DFT results

r2SCAN predicts that CdAu2Lu (Fm-3m, no. 225) has a net moment of 0.0 μB/atom.

r2SCAN+D4 predicts that P2O2NH7 (P1) has a volume of 11 Å³/atom.

r2SCAN predicts that Bi3Rh4Sb (Pm, no. 6) has a shear modulus of 48 GPa and a Young's modulus of 127 GPa.

r2SCAN predicts that Ti2NaTe2Se (R-3m, no. 166) has a largest atomic moment of 0.89 μB, a magnetisation of 0.00 T, a size of the spin polarisation at Fermi level of 0.0 % and a lead of parallel spins over the best other order of -71.4 meV per magnetic atom.

PBE gives rock-salt CdS (Fm-3m) an energy of formation of -0.5 eV/atom. In experiments on CdS (hexagonal, P63mc), the formation enthalpy is -161.9 kJ/mol.

r2SCAN predicts that ZrAgCs2F8 (P4/m, no. 83) has a net moment of 0.0 μB/atom.

a fit to the RPA's screening (on r2SCAN's bands) gives BaPoTeO6 (P-6c2, no. 188) an inverse range of the screening of 1.30 Å⁻¹.

r2SCAN+rVV10 gives Mo6Rb5As3S3 (P-6m2, no. 187) (no spin) an energy of formation of -0.6 eV/atom.

r2SCAN+rVV10 gives PdCuTl2Cl6 (P21/m, no. 11) an energy of formation of -0.9 eV/atom.

r2SCAN+U predicts that Cs2FeF4 (I4/mmm) has a largest atomic moment of 3.43 μB, a magnetisation of 0.00 T and a lead of parallel spins over the best other order of -22 meV per magnetic atom.

PBE0 gives Sc2BaF8 (C2, no. 5) a computed least direct gap of 9.73 eV, a density of 3.77 g/cm³ and an energy above competing phases of 26 meV/atom.

r2SCAN predicts that MnNi2Ge (Pmma, no. 51) has a volume of 12 Å³/atom.

r2SCAN predicts that AlPtLa (P21/c, no. 14) has an energy of formation of -1.0 eV/atom.

r2SCAN+rVV10 predicts that NaGeCl3 (Pnma, no. 62) has a net moment of 0.0 μB/atom.

r2SCAN gives SnPt2Ca2 (C2/c, no. 15) a density of 8.66 g/cm³, a cohesive energy of 4.78 eV/atom and a states at Fermi level of 0.50 per eV per atom.

r2SCAN gives Os3YP2 (P6/mmm, no. 191) a volume of 16 Å³/atom.